Simulation summary

gas-phase oxidative addition of H2S to Pt(CH3)2 to form PtH(CH3)2(SH) | transition-state theory with Eckart tunneling on ωB97M-V//ωB97X-D3(BJ) (remark: this method missed its lab check on rates; overstated, as the saddle lies below the reactants; may be far slower at low pressure) | log10 of the reaction probability per collision (100 °C, high-pressure limit): -0.1 | log10 of the reaction probability per collision (200 °C, high-pressure limit): -0.6 | log10 of the reaction probability per collision (300 °C, high-pressure limit): -1.2 | log10 of the reaction probability per collision (400 °C, high-pressure limit): -1.5
perovskite-type SrTiO3/SrSnO3 superlattice with (110) interfaces, alternating 1 and 1 cation layers, zero stress, space group P21, pseudocubic axes with a ≤ b | LDA (remark: the same calculation in PBEsol on the r2SCAN+rVV10 structure missed its lab check) | optical permittivity along a: 4.87 | optical permittivity along b: 4.91 | optical permittivity along c: 4.83
bare (110)-oriented tungsten surface, C atom (bonded to 3 H and C; one of 4 alike) of intact adsorbed Si(OEt)4, surface concentration Γ = 0.88 nm⁻² | r²SCAN ΔSCF on r²SCAN+rVV10 geometries (remark: its lab check passed, but had no case like this; partly dissociated, with a bond stretched by over 18%; at best metastable, as a reacted form is lower) | core-level C 1s binding energy (from the Fermi level, calibrated to one measured line): 285.11 eV
HfZrO4 [#7], Va_O–Y_Hf pair, ordered alloy, lowest-energy configuration for each charge state | DD-r²SCAN (remark: not checked against measurements) | relaxation volume (charge -1, Fermi level at the valence band top): 5.3 Å³ | relaxation volume (charge -1, Fermi level at the conduction band bottom): 3.1 Å³ | slope of the formation energy with tensile biaxial strain in the (001) plane (charge -1, Fermi level at the valence band top): -110 meV/% | slope of the formation energy with tensile strain under uniaxial stress along [100] (charge -1, Fermi level at the valence band top): -1 meV/%
amorphous In-Ga-Zn oxide (In:Ga:Zn = 2:1:3), In atom (bonded to 5 O; to 6 O without the defect; 2.50 Å from the defect) at an O vacancy (charge 0; the missing O was bonded to 2 In and 2 Zn; nearest metals Zn at 1.4 Å, In at 1.8 Å, Zn at 1.9 Å, In at 2.5 Å and In at 3.5 Å) | LAK on r²SCAN geometries (remark: such values missed their lab check, which had only other elements; a learned potential made the glass) | quadrupole coupling C_Q of ¹¹⁵In: 159 MHz
6-atom Nb nanocluster on a single-layer 1T-HfS2 nanosheet, adsorption only, no surface reaction | rev-vdW-DF2 (remark: the same calculation in r2SCAN+rVV10 missed its lab check; rests on an intact structure that is metastable against reacting with the surface) | energy of the heaped or upright form less the flat-lying form: -0.91 eV
short-circuited Ru(0001)/ZrO2(111)/Ru(0001) capacitor with a polar Pca2_1 film, 6 cation planes thick, hcp Ru strained to fit the film, abrupt single-domain model, polarization counted from cubic fluorite, polarized from bottom to top, with one O vacancy just above cation plane 4 from the bottom (by its place in the cubic fluorite), on a site that is fourfold in the bulk, one per 46 Å², neutral cell | RPBE on r²SCAN+rVV10 geometries (remark: not checked against measurements) | vacancy formation energy (relative to O2 at 0 K, uncorrected): 5.36 eV
otherwise clean GaN(10-10) with one Sc placed in the nearest top site of like kind that is not bonded to the site, reaction NH3(g) + CH3* → NH2* + CH4(g) (exchange with a surface group; the molecule's H atom bonds to the surface group's C atom, and the rest of the molecule stays on the surface) at a surface Ga atom, with an H-terminated N neighbour, 1.32 nm² supercell | HSE06-D3(BJ)//r²SCAN+rVV10 (remark: not checked against measurements; the barrier may be largely the molecule's release from another site) | activation barrier (from the adsorbed state): 1.64 eV | transition-state energy (relative to the separated reactants): 0.04 eV | reverse barrier (from the adsorbed products): 1.52 eV
additional H atom adsorbed on the Si-terminated (10-12) surface of NbSi2 carrying 11.7 preadsorbed H per nm², surface cell area 1.53 nm² | rev-vdW-DF2 | shortest bond from adsorbate H to surface Si: 1.67 Å | shortest bond from adsorbate H to surface Nb: 1.94 Å
bare Co(0001), surface Co atom (bonded to 9 Co, and to Cl and Mo of the adsorbate; 0.1 Å above the adsorbate-free surface's top heavy atom; one of 2 alike) beside the adsorbed product of the step MoCl3* → MoCl2* + Cl* (earlier: MoCl5 dissociates at its bond to Cl, then the fragment gives Cl to the face), coverage 1.19 per nm² | r²SCAN ΔSCF on r²SCAN+rVV10 geometries (remark: its lab check passed, but had no case like this; the product may have lower forms; about the mean of a spin-split line) | core-level Co 2p3/2 binding-energy shift (relative to the substrate's own line): -0.09 eV | initial-state part of the Co 2p3/2 shift (relative to the substrate's own line): -0.12 eV | final-state (screening) part of the Co 2p3/2 shift (relative to the substrate's own line): 0.03 eV
interstitial H in amorphous Sn-Zn oxide (Sn:Zn = 1:2), mean over samples | HSE06 + transition-state theory with r²SCAN prefactors (remark: a learned potential made the glass; the activation energy is too high, to judge by measurements on In-Ga-Zn oxides) | log10 of the defect's diffusivity in cm²/s (charge +1, at 100 °C): -16.6 | log10 of the defect's diffusivity in cm²/s (charge +1, at 200 °C): -13.4 | log10 of the defect's diffusivity in cm²/s (charge +1, at 300 °C): -11.4 | log10 of the defect's diffusivity in cm²/s (charge +1, at 400 °C): -9.9
polar Pca2₁ Hf0.5Zr0.5O2 with cation-site fractions of 3.12% Si and 3.12% Ce, fully relaxed, single Hf15Zr15SiCeO64 SQS | r2SCAN (remark: not checked against measurements) | lattice constant a: 5.267 Å | lattice constant b: 5.048 Å | lattice constant c: 5.090 Å
wurtzite InN [#186], vanadium replacing indium, charge state +2, free-carrier scattering neglected, directionally averaged | r²SCAN + T-matrix and Boltzmann transport (remark: this method missed its lab check on dopants that give free carriers; the defect's scattering is probably a little low; the change in the bonds probably reaches beyond the atoms calculated) | lattice thermal conductivity at 300 K (1e17 defects/cm³): 117 W/(m K) | lattice thermal conductivity at 300 K (1e18 defects/cm³): 115 W/(m K) | lattice thermal conductivity at 300 K (1e19 defects/cm³): 98.1 W/(m K) | lattice thermal conductivity at 300 K (1e20 defects/cm³): 58.4 W/(m K) | lattice thermal conductivity at 300 K (1e21 defects/cm³): 23.5 W/(m K)
amorphous In-Zn oxide (In:Zn = 1:3), O atom (bonded to 2 In and 2 Zn; 2.61 Å from the defect) at interstitial H (charge -1; as a hydroxyl; nearest metals Zn at 2.4 Å, Zn at 2.7 Å, Zn at 2.7 Å, In at 2.8 Å and In at 2.9 Å) | HSE06 on r²SCAN geometries (remark: such values missed their lab check; a learned potential made the glass; it may ionize in a larger cell; metals trap two of the electrons, and in HSE06 such forms are almost never as stable as charge +1; includes a lasting rearrangement of the glass) | quadrupole coupling C_Q of ¹⁷O: 2.84 MHz
the transition state for diffusion of F into the stepped Rh(211) surface, the most weakly bound atom of an adsorbed layer of 5.6 F atoms/nm² (4 per cell), with the others left on the surface, between its most stable site up to 2.15 Å deep and that 2.15 to 4.3 Å deep | rev-vdW-DF2 (remark: the saddle leads to a state with a displaced host atom) | vibrational frequency of F in the fixed host (lower of two modes across the path): 315 cm⁻¹ | vibrational frequency of F in the fixed host (higher of two modes across the path): 391 cm⁻¹
CuAu-I ordered InGaAs2, Ag_Ga center, ordered alloy, lowest-energy configuration for each charge state | HSE06 (remark: the spin is unsure; not checked against measurements) | transition level above valence band (0/-1): 0.14 eV | pressure coefficient of the transition level's height above the valence band (0/-1): 6 meV/GPa | pressure coefficient of the transition level's depth below the conduction band (0/-1): 98 meV/GPa